Computed values

gas-phase reaction SiF3(hmds) → SiF3 + hmds, hmds: bis(trimethylsilyl)amido by ωB97M(2)//PBE0-D3(BJ) (remark: not checked against measurements) -> bond dissociation enthalpy (BDE) at 298 K 525.2 kJ/mol
gas-phase reaction SiMe3(NEt2) → SiMe3 + NEt2 by r2SCAN-D4//PBE0-D3(BJ) (remark: not checked against measurements) -> bond dissociation enthalpy (BDE) at 298 K 355.6 kJ/mol
gas-phase reaction MoH4 → MoH3 + H by ωB97M(2)//PBE0-D3(BJ) (remark: not checked against measurements) -> bond dissociation enthalpy (BDE) at 298 K 241.4 kJ/mol
the gas-phase reaction MnCp(CO)2(PEt3) → MnCp(CO)2 + PEt3 by PBE0-D3(BJ) (remark: this method missed its lab check; a ground state's spin is unsure) -> bond dissociation enthalpy (BDE) at 298 K 203.9 kJ/mol, entropy of reaction at 298 K and 1 bar 230 J/(mol K)